First-principles data

Within MS-PBEl, the (100) face of silver(II) sulfate in I-4, No. 82 (5.9 Å film) is found to have a theoretical VBM–CBM gap of 0.00 eV.
The (101) face of AlCoTa₄ in P4/mcc, No. 124 (7.8 Å film) was studied in DFT (LDA), where its theoretical VBM–CBM gap equals 0.00 eV.
Within HSE03, a nanosheet of Sn₄TiS₅Se₅ in Cm, No. 8 (2 layers) is found to have a theoretical VBM–CBM gap of 0.77 eV.
The (100) face of Zn₃Ni₂Pd₂ in R-3m, No. 166 (10.0 Å film) was studied in DFT-HSE06, where its theoretical VBM–CBM gap equals 0.00 eV.
The (100) face of Zn₄Pt₂Ba in P4₂/mnm, No. 136 (3.9 Å film) was studied in DFT-HSE06, where its theoretical VBM–CBM gap equals 0.00 eV.
Within DFT (LDA), AlScCl₆ in R3, No. 146 is found to have a theoretical VBM–CBM gap of 3.55 eV.
A thin (11-20)-oriented layer of ordered Hg₀.₅Zn₀.₅S (about 8 Å thick (on the ordered crystal's own axes)) was studied in DFT-HSE06, where its theoretical VBM–CBM gap equals 2.43 eV.
The (010) face of Ga₄CoIrSc₂ in Amm2, No. 38 (4.1 Å film) was studied in DFT-HSE06, where its theoretical VBM–CBM gap equals 0.00 eV.
Within DFT-HSE06, the (101) face of vanadium dioxide in I4/m, No. 87 (8.1 Å film) (remark: doubtful) is found to have a theoretical VBM–CBM gap of 0.97 eV. In the lab, bulk VO2 (monoclinic M1, P21/c) shows a band gap of 0.7 eV (approximate, insulating phase below 68 C).
Within WC, ZnCaSr₄ in P4/mmm, No. 123 is found to have a theoretical VBM–CBM gap of 0.00 eV.
The (0001) surface of V4Mo in R-3m (17.4 Å film) was studied in DFT-PBEsol, where its theoretical VBM–CBM gap equals 0.00 eV.
Within DFT-HSE06, LaAlNb2O8 in P2 is found to have a theoretical VBM–CBM gap of 4.77 eV.
HfMnSb₂ in P-3m1, No. 164 was studied in PBEsol+DMFT, where its theoretical VBM–CBM gap equals 0.00 eV.
Within DFT-HSE06, ordered W₀.₈Mo₀.₂Si₂ in C2/m, No. 12 is found to have a theoretical VBM–CBM gap of 0.00 eV.
BiSnSe₃ in P2₁/m, No. 11 was studied in r2SCAN+SOC, where its theoretical VBM–CBM gap equals 0.00 eV.
Within HSEsol, a thin (010)-oriented layer of NiCdF₄ (about 10 Å thick ({110} on the underlying tetragonal axes)) is found to have a theoretical VBM–CBM gap of 3.87 eV.
GaAl₂In₃As₃Sb₃ in P31m, No. 157 was studied in GW (G₀W₀@HSE06), where its theoretical VBM–CBM gap equals 0.69 eV.
A (110) film of TiNbVIr (about 13 Å thick, with Co for the outermost Ir) was studied in DFT-HSE06, where its theoretical VBM–CBM gap equals 0.00 eV.
The (010) face of CuPS in Pnma, No. 62 (5.3 Å film) was studied in HSE03, where its theoretical VBM–CBM gap equals 1.94 eV.
The (10-10) surface of Y3PdAl5 in P-62m (12.1 Å film) was studied in DFT-r2SCAN, where its theoretical VBM–CBM gap equals 0.00 eV.
A (110) film of SrCd2 (about 11 Å thick, with Zn for the outermost Cd) was studied in DFT-PBEsol, where its theoretical VBM–CBM gap equals 0.00 eV.
Within DFT-HSE06, Rb₂K₄AsBi in Amm2, No. 38 is found to have a theoretical VBM–CBM gap of 0.35 eV.
Within DFT-HSE06, the (100) face of Rh₂KAs₂ in I4/mmm, No. 139 (7.9 Å film) is found to have a theoretical VBM–CBM gap of 0.00 eV.
Within DFT-PBEsol, the (11-20) surface of SrHfB2C2 in P-3m1 (4.4 Å film) is found to have a theoretical VBM–CBM gap of 0.00 eV.